Computed values

## Mg-Zr-Co compound MgZrCo4 [F-43m, no. 216], neutral zirconium antisite on the cobalt site, 24-atom cell, from the pure elements
MACE-MPA-0 (machine-learned potential) results
formation enthalpy: 1.35 eV

## Y-Rh-Sn compound YRh2Sn [P6_3/mmc, no. 194], neutral tin monovacancy, 32-atom cell, from the pure elements
r²SCAN results
formation enthalpy: 3.63 eV